Within DFT-r2SCAN, the hexagonal AlZnV₄C₂ (11-20) surface [P-6m2, hexagonal] (t_film = 5.8 Å) is found to have a work function of 3.67 eV.
the orthorhombic AuUCsSe₃ (110) surface [Cmcm, orthorhombic] (t_film = 12.0 Å) was studied in DFT-r2SCAN, where its electron affinity equals 4.05 eV.
Within DFT-r2SCAN, Al5As4Sb [Imm2] is found to have a bulk modulus of 71 GPa.
Within DFT-r2SCAN, S substituting for P (S_{P}) in monoclinic Cd₃PCl₃ [Pm, monoclinic] (1 of 4 replaced) is found to have a substitution energy of 0.02 eV.
the tetragonal CuKFCl₂ (100) surface [I4/mcm, tetragonal] (t_film = 13.9 Å) was studied in DFT (LDA) (remark: doubtful: it includes the strain energy of another functional's geometry), where its surface energy equals 0.41 J/m².
A (110)-oriented slab of Pd₂ZrLa (thickness ≈ 7 Å, indices referred to the ordered cell) was studied in DFT-PBEsol, where its lattice constant a equals 4.742 Å, its lattice constant b equals 7.392 Å, its mean distance to the nearest neighbour equals 2.813 Å and its height between the outermost atoms equals 5.308 Å.
Within PET-MAD-S 1.6 (machine-learned potential), rhombohedral GaInAg₂Ca₄ [R-3m, rhombohedral] (remark: without LO-TO splitting) is found to have a top optical phonon of 188 cm⁻¹.
Within DFT-r2SCAN, the hexagonal V₄N₂PAs (11-20) surface [P-6m2, hexagonal] (t_film = 7.5 Å) is found to have a work function of 4.67 eV.
the trigonal Al₃Cu₃Ir₂ (11-20) surface [P3m1, trigonal] (t_film = 6.2 Å) was studied in DFT-PBEsol, where its surface energy equals 1.75 J/m².
Within revTPSS, the orthorhombic SnGe₅ (110) surface [Cmc2₁, orthorhombic] (H-terminated 12.3 Å slab) (remark: doubtful: it includes the strain energy of another functional's geometry) is found to have a surface energy relative to the bulk and H2 molecules of 0.474 J/m².
Within DFT-PBEsol, Cd6Se5Te [P31m] is found to have a bulk modulus of 51 GPa.
the tetragonal SrBa (110) surface [I4₁/amd, tetragonal] (t_film = 10.1 Å) was studied in DFT-r2SCAN, where its density of states within about 0.2 eV of the Fermi level equals 1.291 states/eV per atom.